At the HSE06 ΔSCF on r²SCAN+rVV10 geometries level, a C atom (bonded to 3 H and Al; one of 2 alike) of intact adsorbed AlMe2Cl on α-cristobalite SiO2(101) slab terminated by 2.4 Me3SiO and 2.4 OH groups per nm² of surface (θ = 0.61 nm⁻²) (remark: its lab check passed, but had no case like this; one of several forms of this termination) shows a BE(C 1s) relative to E_vac of the surface prior to adsorption (single-line experimental calibration) of 288.06 eV.